Simulation summary

Compound, Space group, System, Functional, Remark, Result
orthorhombic AgPdO2, No. 47, -1% (001) biaxial strain, HSE06, -, N(E) within ~0.2 eV of EF 0.219 states/eV per atom; mean Fermi velocity ⟨vF⟩ 4.839 10⁵ m/s; strain energy Es 1.598 meV per atom; average in-plane stress (tensile positive) -1.895 GPa
monoclinic NbTaGe2Si2, No. 12, -, optB88-vdW, -, N(E) within ~0.2 eV of EF 0.311 states/eV per atom
Pt3Cu2, R-3m, -, PBEsol, -, N(E) within ~0.2 eV of EF 0.834 states/eV per atom; G_VRH 85.33 GPa; Young's modulus (Voigt–Reuss–Hill average) 229.0 GPa; C11 417.6 GPa; C12 178.4 GPa; C13 159.1 GPa
tetragonal W5NbTa4, No. 123, -, AM05, -, N(E) within ~0.2 eV of EF 0.703 states/eV per atom
Zr2WV3, R-3m, on the lattice of Zr2WMo3, rev-vdW-DF2, -, N(E) within ~0.2 eV of EF 1.918 states/eV per atom
tetragonal Ga2ZnPt3, No. 123, -, HSE06, -, N(E) within ~0.2 eV of EF 0.240 states/eV per atom
orthorhombic ScAu2F5, No. 71, at 6 GPa, LDA, -, N(E) within ~0.2 eV of EF 0.303 states/eV per atom
rhombohedral CrCoF6, No. 148, -, PBEsol, not the ground state, N(E) within ~0.2 eV of EF 1.456 states/eV per atom; spin polarization around the Fermi energy 14.61 %; G_VRH 35.60 GPa; Young's modulus (Voigt–Reuss–Hill average) 76.27 GPa; C11 65.52 GPa; C12 -15.41 GPa
Fr2ZnF5, P4/mmm, +2% uniaxial strain along [110], r2SCAN, "doubtful: the average over energy may be far from the value at the Fermi level itself, and can even change the other way", N(E) within ~0.2 eV of EF 0.882 states/eV per atom
L12 SnNi3, -, "[001] axis strained by +1.6%, remaining dimensions unchanged", HSE06, -, N(E) within ~0.2 eV of EF 0.416 states/eV per atom; mean Fermi velocity ⟨vF⟩ 2.312 10⁵ m/s; strain energy Es 2.618 meV per atom; uniaxial stress (tension positive) 4.042 GPa
YCoAl2, Cmcm, +1% uniaxial strain along [100], r²SCAN+SOC, -, N(E) within ~0.2 eV of EF 0.725 states/eV per atom; strain energy Es 0.730 meV per atom; uniaxial stress (tension positive) 1.233 GPa
cubic Ag3CrS4, No. 215, -, MS2, -, N(E) within ~0.2 eV of EF 0.613 states/eV per atom; spin polarization around the Fermi energy 37.77 %; largest single-site spin moment (m_max) 1.755 μ_B
Al3Au2Zn, P4/mmm, -, r2SCAN, -, N(E) within ~0.2 eV of EF 0.260 states/eV per atom; direction-averaged ωp 7.836 eV; in-plane Drude plasma frequency 9.132 eV; Drude plasma frequency for light polarized along c 4.176 eV; direction-averaged ρλ 10.92 10⁻¹⁶ Ω m²; ρλ perpendicular to the c-axis 8.165 10⁻¹⁶ Ω m²
HfTiZn, P4/nmm, -, r²SCAN+SOC, -, N(E) within ~0.2 eV of EF 0.810 states/eV per atom
tetragonal Cu2Mo, No. 123, -, r²SCAN+SOC, -, N(E) within ~0.2 eV of EF 0.782 states/eV per atom
In2GaTe3, P-3m1, +1% biaxial strain in the (0001) plane, optB86b-vdW, -, N(E) within ~0.2 eV of EF 0.403 states/eV per atom